With LC-ωPBE-D3(BJ)/SMD//B3LYP-D4, we obtain for hydrolytic Si–N scission by liquid H2O in a Si(OH)₃-NH₂ cluster representing silicon nitride (neat H₂O, associative path, 4 added explicit H₂O) (remark: this method missed its lab check) a relative Gibbs energy of the pre-reactive complex (25 °C, separated reactants as zero) of 14.3 kJ/mol, a Gibbs free energy difference ΔG at 25 °C of transition state 1 (Si-O formation accompanied by H transfer) with respect to the sum of the isolated reactants of 54.1 kJ/mol, a relative free energy ΔG of the adduct IM1 at 25 °C (separated reactants taken as zero) of 50.8 kJ/mol, a Gibbs free energy of the second intermediate (adduct) relative to the separated reactants at 25 °C of -4.4 kJ/mol, a TS3 free energy vs. free reactants (Si-N bond rupture, 25 °C) of 13.5 kJ/mol and a relative Gibbs energy of the post-reaction complex (25 °C, separated reactants as zero) of -20.8 kJ/mol.

With LC-ωPBE-D3(BJ)/SMD//B3LYP-D4, we obtain for OH⁻-induced splitting of Si(OH)₂F-OSi(OH)₃ (SiO₂ model cluster) at its Si–O bond under aqueous conditions (4 additional explicit water molecules, 1 M etchant, associative mechanism) (remark: this method missed its lab check) a relative Gibbs energy of the pre-reactive complex (25 °C, separated reactants as zero) of -32.2 kJ/mol, a Gibbs free energy difference ΔG at 25 °C of transition state 1 (Si-O formation accompanied by H transfer) with respect to the sum of the isolated reactants of -9.7 kJ/mol, a Gibbs free energy change for forming the intermediate adduct from the separated reactants at 25 °C of -38.2 kJ/mol, a ΔG‡(TS2) with respect to the separated reactants for Si–O bond scission at 25 °C of 0.4 kJ/mol and a relative Gibbs energy of the post-reaction complex (25 °C, separated reactants as zero) of -25.9 kJ/mol.